TASK gives near-interface N_O in an a-HfO<sub>2</sub>/a-InGa<sub>3</sub>Zn<sub>2</sub>O<sub>8</sub> stack (z = 5.5 Å into a-HfO<sub>2</sub> (z = 0 at interface 1), bonding neighbors: 4 Hf) (remark: one site in one model; shallow levels aren't counted; includes a wider rearrangement of the stack; a more oxidized form may be more stable) a stable defect charge at E<sub>F</sub> − E<sub>V</sub> = 0, with E<sub>V</sub> that of a-InGa<sub>3</sub>Zn<sub>2</sub>O<sub>8</sub> of 5 e and a stable defect charge for the Fermi level at the bottom of the conduction band of amorphous InGa<sub>3</sub>Zn<sub>2</sub>O<sub>8</sub> of -1 e. TASK predicts that C_O with added H near the a-Al<sub>2</sub>O<sub>3</sub>/a-InGa<sub>3</sub>Zn<sub>2</sub>O<sub>8</sub> interface (1.8 Å into the a-InGa<sub>3</sub>Zn<sub>2</sub>O<sub>8</sub> from interface 1) (remark: one site in one model; shallow levels aren't counted; the passivant doesn't stay bonded at the defect; includes a wider rearrangement of the stack) has a stable defect charge at E<sub>F</sub> − E<sub>V</sub> = 0, with E<sub>V</sub> that of a-InGa<sub>3</sub>Zn<sub>2</sub>O<sub>8</sub> of 7 e and a stable defect charge for the Fermi level at the bottom of the conduction band of amorphous InGa<sub>3</sub>Zn<sub>2</sub>O<sub>8</sub> of -1 e.